Computed values

- cation-codoped polar orthorhombic HfO2 containing Sc (6.25% of cation sites) and Nb (6.25% of cation sites), σ = 0, Hf28Sc2Nb2O64 SQS (one configuration), monodomain, direction 1 = longest axis, direction 3 = +P defined from the fluorite structure: HSE06 hybrid DFT (remark: not checked against measurements) elastic constant C11 357 GPa, elastic constant C22 415 GPa, elastic constant C33 408 GPa, elastic constant C23 130 GPa, elastic constant C13 97 GPa, elastic constant C12 134 GPa
- am-InGaZnO4, In atom (bonded to 5 O; 3.79 Å from the defect) at an O vacancy (charge +2; the missing O was bonded to 2 In, 1 Ga and 1 Zn; nearest metals In at 2.3 Å, In at 2.3 Å, Zn at 2.5 Å, Ga at 2.9 Å and Ga at 3.2 Å): r2SCAN meta-GGA (remark: not checked against measurements; a learned potential made the glass; without the cell's charged background, about 0.2 eV higher per unit of positive charge; with the core hole its sign may differ) initial-state In 1s binding-energy shift (relative to its element's mean in the defect-free film) 0.05 eV, initial-state In 1s binding-energy shift (relative to the same atom without the defect) 0.12 eV
- initially clean anatase TiO2(101) after substitution of 2.6 O atoms per nm², each by 2 Br, in-plane supercell area: 1.16 nm2: r2SCAN+rVV10 highest occupied level of the slab's upper half (relative to vacuum) -7.33 eV, lowest unoccupied level of the slab's upper half (relative to vacuum) -5.82 eV
- H-terminated Si(111) with one H per top-layer Si atom, etch step (*Si)3SiH + H2O2(g) → (*Si)3Si(OH) + H2O(g) (H2O2 replacing H), in-plane supercell area: 1.15 nm2: r2SCAN+rVV10 length of the new Si-O bond in the product 1.66 Å
- wz-CoO(0001) with 5.7 bridging OH nm⁻², as a model of the native oxide on cobalt, inhibitor layer of acetylacetone (enol) (bound by Hacac + OH* → C5H7O2* + H2O), 1.40 nm² periodic slab model: r2SCAN+rVV10 (remark: this method missed its lab check on layers' densities and losses) saturation coverage (until sites run out or further molecules gain over 0.9 eV less than the first) 2.8 molecules per nm²
- the reaction CH2CHNCH2* → CH2CNCH2* + H* on Si-terminated NiSi2(111): harmonic transition-state theory on optB88-vdW//rev-vdW-DF2 (remark: the same calculation in rev-vdW-DF2 missed its lab check on barriers) log10 of the forward rate constant in s⁻¹ (200 °C) -0.1, log10 of the forward rate constant in s⁻¹ (300 °C) 2.3, log10 of the forward rate constant in s⁻¹ (400 °C) 4.0, log10 of the backward rate constant in s⁻¹ (300 °C, per site at unit coverages) 7.1, log10 of the reaction probability per collision from the gas (300 °C) -0.1
- unsupported 6-cation-layer (101) slab cleaved from ferroelectric o-HfO2 (Pca21), polar along c, F⁻ addition (positive face) paired with O-to-F exchange (negative face), 1 of each per cell, in-plane area 36 Å²: r2SCAN+rVV10 (remark: not checked against measurements) surface energy (mean of both faces, relative to the crystal and free HF and H2O at 0 K) 1.37 J/m2, energy relative to the bulk monoclinic (P21/c) phase and free HF and H2O at 0 K 564.2 meV per cation, energy of the crystal that it was cut from relative to the bulk monoclinic (P21/c) phase 44.8 meV per cation, energy change from the bare film (per pair of charges put on the faces, taking up HF and giving off H2O, negative if favorable) -4.414 eV, vacuum level at the polarization's positive face minus that at its negative face -0.41 eV, change in ionisation energy from the bare film (from the bulk band edge, mean of both faces) 0.81 eV
- isolated Ti⁰–Rb⁰ atom pair, lowest-energy electronic state found: scalar-relativistic r2SCAN energy of the next electron configuration found above the lowest (2 Å apart) 0.58 eV, energy of the next electron configuration found above the lowest (2.2 Å apart) 0.44 eV, energy of the next electron configuration found above the lowest (2.4 Å apart) 0.41 eV, energy of the next electron configuration found above the lowest (2.6 Å apart) 0.28 eV, energy of the next electron configuration found above the lowest (2.8 Å apart) 0.19 eV
- reaction Ti(CH3CH(CH3)O)3(NH2)* → Ti(CH3CH(CH3)O)3(NH)* + H* on N/Ti-terminated TiN(100): harmonic transition-state theory on optB88-vdW//rev-vdW-DF2 (remark: the same calculation in rev-vdW-DF2 missed its lab check on barriers) log10 of the forward rate constant in s⁻¹ (200 °C) -1.2, log10 of the forward rate constant in s⁻¹ (300 °C) 1.3, log10 of the forward rate constant in s⁻¹ (400 °C) 3.0, log10 of the backward rate constant in s⁻¹ (300 °C, per site at unit coverages) 6.5
- methylated amorphous SiO2 (a model of SiOCH), with 2.8 Si-CH3 and 1.4 OH per nm², reaction O-H* + CoCp(CO)2 → O-Co(CO)2* + CpH (CoCp(CO)2 = dicarbonyl(cyclopentadienyl)cobalt) at a full inhibitor layer of bis(dimethylamino)dimethylsilane (bound by SiMe2(NMe2)2 + H* → SiC4H12N* + C2H7N; 0.7 per nm²), 1.45 nm² cell: HSE06-D3(BJ)//r2SCAN+rVV10 (remark: not checked against measurements; one patch of a glass that a learned potential made; the slab may have a lower form) transition-state energy (relative to the separated reactants) 1.53 eV, activation barrier (from the adsorbed state) 2.15 eV, shift of the transition-state energy by the inhibitor (inhibited less uninhibited surface, each at its best site) 0.48 eV, reaction energy (from the separated reactants to the adsorbed products) 1.06 eV, reaction energy (from the separated reactants to the separated products) 1.95 eV
- SF4 adsorbed on β-Si3N4(0001) with 6.0 NH2 and 6.0 NH per nm², coverage 0.67 per nm², intact: r2SCAN+rVV10 shortest bond from adsorbate S to surface N 2.29 Å, largest change in S-F bond length on adsorption 0.075 Å
- polar orthorhombic (Pca21) ZrO2 with Y on 6.25% of the cation sites and compensating vacancies on 1.56% of the O sites, (111) film at -3% biaxial strain, one quasi-random Zr30Y2O63 cell, lowest unconstrained path found for polarization reversal in 32 formula units: HSE06 on r2SCAN+rVV10 geometries calculated band gap (at the transition state) 5.21 eV
- am-In2O3, O atom (of a hydroxyl; neighbours In at 2.12 Å (which has 6 O), In at 2.31 Å (6 O); H at 0.988 Å; 0.99 Å from the defect) at interstitial H (charge -1; as a hydroxyl; nearest metals In at 2.6 Å, In at 2.6 Å, In at 2.8 Å, In at 2.9 Å and In at 3.0 Å): r2SCAN meta-GGA (remark: such values missed their lab check; a learned potential made the glass; it may ionize in a larger cell; metals trap two of the electrons, and in HSE06 such forms are almost never as stable as charge +1; includes a lasting rearrangement of the glass) quadrupole coupling C_Q of ¹⁷O -3.90 MHz, field-gradient asymmetry η 0.71
- CH3F adsorbed on Al-terminated RuAl(100): detailed balance with unit sticking on optB88-vdW//rev-vdW-DF2 (remark: the same calculation in rev-vdW-DF2 missed its lab check on binding energies) log10 of the desorption rate constant in s⁻¹ (200 °C) 11.6, log10 of the desorption rate constant in s⁻¹ (300 °C) 12.1, log10 of the desorption rate constant in s⁻¹ (400 °C) 12.3
- Mn at the coincidence boundary between Ru (0001) and 3C-SiC (111) terminated by Si, solute on an Ru site 1.2 Å from the interface, one per 0.76 nm², 4:3 cell match, 30° rotation, SiC strain 1.4% and 1.4%: r2SCAN meta-GGA (remark: not checked against measurements; an idealized interface, with no sites tried inside the SiC) segregation energy from a substitutional site in bulk Ru (negative if bound) -0.16 eV
- ABC-type thermal ALD of Ir on Ir(111) (A = Ir(C2H4)2Cp, B = O2, C = NH3), doses: 10 Pa for 2 s then 100 Pa for 10 s then 100 Pa for 10 s, with 5 s purges: a mean-field microkinetic model on rev-vdW-DF2 (worse than guessing on published processes) (remark: this model missed its lab check; the model has no sink for the precursor's carbon, so any that stays limits growth; etching; that may be false, as this functional puts deposition too far uphill; the outcome rests on a by-product's vapour pressure, which is very unsure; etching may be this functional's error) net Ir growth per cycle (400 °C) -4.9 atoms/nm²
- gas-phase reaction CF3C(O)CCOH → OHCCCO + CF3: r2SCAN+rVV10//PBE0-D3(BJ) (remark: not checked against measurements) reaction enthalpy at 298 K 252.5 kJ/mol
- Mo (Im-3m), Al-F pair (Al on Mo's site and F off-centre on a vacant Mo site), 108-site supercell, 3.33 Å apart, on lattice sites 2.73 Å apart, sharing 1 host neighbour, F beside 5 Mo: r2SCAN meta-GGA shortest F-Mo distance 2.18 Å, displacement of F off the lattice site 1.05 Å
- La_Hf–V_O pair at the 180° (100) DW in polar o-phase HfO2 (Pca2_1), DW with no tetragonal-mode reversal or polar-layer shift, charge state +1, complex at (0, 0, 0) and (0.25, -0.25, 0.25) of the nonpolar parent, 3-coordinate O site, 51 Å² of DW per complex: r2SCAN+rVV10 (remark: the defect changes its form as the wall passes) shortest bond of La (in its preferred domain) 2.18 Å, Bader charge of La (in its preferred domain) 2.11 e
- solid Ti(C18H15As)Cl4 (C18H15As has SMILES c1ccc([As](c2ccccc2)c2ccccc2)cc1), molecular crystal in the P21/c structure, primitive cell of 4 formula units: r2SCAN+rVV10//rev-vdW-DF2 (remark: the same calculation in rev-vdW-DF2 missed its lab check on differences between like compounds) static sublimation energy (no vibrations) 153.7 kJ/mol, sublimation enthalpy at 298 K (estimated as the static energy minus 2RT) 148.8 kJ/mol
- Dy2O3 (Ia-3), interstitial C: r2SCAN meta-GGA (remark: the spin is unsure; a lower state may be missing) unpaired electrons (charge +4) 0.0, unpaired electrons (charge +3) 1, unpaired electrons (charge +2) 0.0, unpaired electrons (charge +1) 1, unpaired electrons (charge 0) 2, unpaired electrons (charge -1) 1
- O-doped wurtzite GaN with O on 6.25% of anion sites and charge-compensating vacancies on 2.08% of cation sites, fully relaxed Ga47N45O3 supercell, single-domain: DFT (PBEsol) (remark: not checked against measurements) piezoelectric constant e33 0.72 C/m², piezoelectric constant e31 -0.46 C/m², piezoelectric constant e15 -0.30 C/m², piezoelectric constant e31,f of a clamped film -0.64 C/m²
- single Co atom adsorbed on monolayer WSe2: DFT (PBEsol) (remark: the same calculation in r2SCAN+rVV10 missed its lab check on metal adatoms) adsorption energy from the free atom (negative if bound) -2.703 eV
- gas-phase reaction CoCp(CO)2 + Si(NH2)4 → Co(NHSi(NH2)3)(CO)2 + CpH, second reactant: a molecular model of an amino group; surface modeled: silicon nitride: transition-state theory with Eckart tunneling on PW6B95-D3(BJ)//ωB97X-D3(BJ) (remark: not checked against measurements; another of the model's groups binds in the highest saddle, which may lie too low; needs a change of spin, so may be far slower) log10 of the rate constant in cm³ molecule⁻¹ s⁻¹ (100 °C, triplet path, high-pressure limit) -32.4, log10 of the rate constant in cm³ molecule⁻¹ s⁻¹ (200 °C, triplet path, high-pressure limit) -28.5, log10 of the rate constant in cm³ molecule⁻¹ s⁻¹ (300 °C, triplet path, high-pressure limit) -26.0, log10 of the rate constant in cm³ molecule⁻¹ s⁻¹ (400 °C, triplet path, high-pressure limit) -24.2